{"compound": "the gas-phase dissociation IrF6⁻ → IrF5 + F⁻", "method": "ωB97M-V//ωB97X-D3(BJ)", "remark": "not checked against measurements; includes a large, rough spin-orbit shift", "E_diss at 0 K [eV]": 5.54}
{"compound": "Y + Rh system (two neutral atoms in free space)", "system": "lowest electronic state found, relative to the separated-atom limit", "method": "scalar-relativistic r²SCAN", "remark": "not checked against measurements", "V(r = 0.7 Å) [eV]": 860.7, "V(r = 0.8 Å) [eV]": 518.4, "V(r = 0.9 Å) [eV]": 307.5, "V(r = 1 Å) [eV]": 182.8, "V(r = 1.1 Å) [eV]": 109.3, "V(r = 1.2 Å) [eV]": 65.05}
{"compound": "Ga in place of one W atom 1.5 Å below the W(100) surface", "method": "RPBE on rescaled rev-vdW-DF2 geometries", "remark": "the same calculation in rev-vdW-DF2 missed its lab check on pure metals", "E_subst for Ga replacing W, with μ(Ga) = E(GaH3, gas) − (3/2)E(H2, gas) and μ(W) = E(solid W) per atom [eV]": -0.20, "segregation energy E_seg with respect to the same type of site at a depth of 4.6 Å (negative if this site is favoured) [eV]": -0.16}
{"compound": "gas-phase electron-impact dissociative ionization e + ZrF3Cl → ZrF3⁺ + Cl + 2e", "method": "CCSD(T)//ωB97X-D3(BJ)", "remark": "not checked against measurements", "thermodynamic energy threshold E_thr at 0 K [eV]": 13.02}
{"compound": "gas-phase reaction TeBr2 + NH3 → TeBr(NH2) + HBr", "method": "ωB97M-V//PBE0-D3(BJ)", "remark": "not checked against measurements; the barrier from the reactants' complex may be much higher", "enthalpy of activation at 298 K (one step, relative to separated reactants) [kJ mol⁻¹]": 110.6, "one-step Gibbs free energy barrier at 298 K and 1 bar relative to the separated reactants [kJ mol⁻¹]": 154, "one-step Gibbs free energy barrier at 500 K and 1 bar relative to the separated reactants [kJ mol⁻¹]": 184, "one-step Gibbs free energy barrier at 700 K and 1 bar relative to the separated reactants [kJ mol⁻¹]": 214}
{"compound": "gaseous ScCl2(NEtMe)⁻", "system": "doublet, anion of: dichloro(ethylmethylamido)scandium", "method": "ωB97X-D3(BJ)", "distance between the central Sc atom and a coordinating Cl atom [Å]": 2.417, "Sc–N interatomic distance [Å]": 2.055, "Cl-Sc-Cl bond angle [deg]": 122, "minimum Cl-Sc-N angle [deg]": 116, "maximum Cl–Sc–N valence angle [deg]": 122}
{"compound": "alpha-quartz SiO2", "system": "(V_O + P_Si) complex, spin magnetic moments of 0 and 1 μB in charge states +3 and +2, respectively, metastable in charge state +2", "method": "HISS", "remark": "it has rearranged away from the named sites; the pair isn't bound at some charges; an unsure charge correction; such values missed their lab check", "vertical emission energy for radiative capture of an electron by the defect in charge state +3 [eV]": 2.41, "vertical optical transition energy for electron ionization at q = +2 [eV]": 7.23, "vertical PL energy, valence band hole captured by the defect at q = +2 [eV]": 1.74, "vertical absorption energy for exciting a valence band electron to the defect at charge +3 [eV]": 6.56}
{"compound": "P + Hg system (two neutral atoms in free space)", "system": "lowest-energy electronic solution found, head-on encounter, energy as ECM", "method": "scalar-relativistic Hartree-Fock", "remark": "not checked against measurements", "distance of closest approach at 1000 eV [Å]": 0.594, "distance of closest approach at 3000 eV [Å]": 0.4155}
{"compound": "organosilicate glass (SiCOH) with two methyl groups to three Si (modelled as Si27C18O45H54)", "system": "reaction Si-O + HBr → Si-Br + H-O of one molecule with one Si-O bond, at one 1.62 Å bond picked as typical, with the attacked Si bonded to 3 O and 1 C, and the leaving O to 2 Si at an angle of 150° to the bond", "method": "rev-vdW-DF2 on r²SCAN+rVV10 geometries", "remark": "barely checked against measurements; the glass is a bond-switching model; probably about 0.2 eV too low, to judge by coupled cluster on molecules", "energy of the transition state with respect to the separated reactants (free molecule and glass) [eV]": 1.28, "Ea (from the molecule's lowest state next to the bond) [eV]": 1.48}
{"compound": "gas-phase dissociative electron attachment e⁻ + MoCpMe2 → MoMe2 + Cp⁻", "method": "PBE0-D3(BJ)//ωB97X-D3(BJ)", "remark": "not checked against measurements; a ground state's spin is unsure", "thermodynamic energy threshold E_thr at 0 K [eV]": 1.45}
{"compound": "short-circuited TiN(111)/AlN(0001)/TiN(111) capacitor with a wurtzite film and Ti-terminated electrodes", "system": "NaCl-type TiN strained onto a film of 8 cation planes, sharp-interface monodomain model, first plane at the tail of the polarization vector", "method": "r²SCAN+rVV10", "remark": "not checked against measurements", "mean cation Bader charge q_Bader in cation plane 7 [e]": 2.40, "mean cation Bader charge q_Bader in cation plane 8 [e]": 1.46}
{"compound": "a 5-atom Ir cluster on bare β-Mo2N(001)", "system": "unreacted with the surface", "method": "PBEsol", "remark": "the same calculation in r2SCAN+rVV10 missed its lab check; rests on an intact structure that is metastable against reacting with the surface", "energy of the heaped or upright form less the flat-lying form [eV]": 0.35}